Within r²SCAN, vanadium incorporated on the Si sublattice adjacent to P incorporated on the Si sublattice in 4H-SiC (4H polytype, charge +1, C1 symmetry, atom: the defect's P, with 4 C as neighbours) is found to have a single-atom (Einstein) wavenumber (stiffest axis, with all other atoms held) of 527 cm-1, a single-atom (Einstein) wavenumber (middle axis, with all other atoms held) of 512 cm-1 and a single-atom (Einstein) wavenumber (softest axis, with all other atoms held) of 507 cm-1. Within r²SCAN, a Te–Si defect pair (Te_{As}–Si_{As}) in zinc-blende GaAs (charge 0, Cs symmetry, atom: the defect's Si, with 4 Ga as neighbours) is found to have a single-atom (Einstein) wavenumber (stiffest axis, with all other atoms held) of 367 cm-1, a single-atom (Einstein) wavenumber (middle axis, with all other atoms held) of 360 cm-1 and a single-atom (Einstein) wavenumber (softest axis, with all other atoms held) of 348 cm-1. Within HSE, a N–Al defect pair (N_{B}–Al_{B}) in hexagonal BN (at the measured lattice, charge +2, C1 symmetry, atom: the defect's N, with 3 N as neighbours) is found to have a single-atom (Einstein) wavenumber (stiffest axis, with all other atoms held) of 1203 cm-1. Zn on Cu's site next to interstitial H in Cu2O (Pn-3m) (charge 0, C1 but nearly Cs symmetry, atom: the defect's H, with 1 Zn and 3 Cu as neighbours) was studied in r²SCAN (remark: the structure may be metastable in r2SCAN), where its single-atom (Einstein) wavenumber (stiffest axis, with all other atoms held) equals 1564 cm-1, its single-atom (Einstein) wavenumber (middle axis, with all other atoms held) equals 723 cm-1 and its single-atom (Einstein) wavenumber (softest axis, with all other atoms held) equals 444 cm-1.